Calculated properties

r²SCAN predicts that neutral antisite yttrium on the palladium sublattice in As2PdY (C2/m) (32-atom cell) (remark: doubtful: the cells may differ in a second way, such as a distortion that only some of them made, so their differences needn't come from the stated change) has a density of states within about 0.4 eV of the Fermi energy of 0.506 states/eV per atom. LDA predicts that Ge8MoNb2Ta (Pm) has a density of states within about 0.4 eV of the Fermi energy of 0.477 states/eV per atom.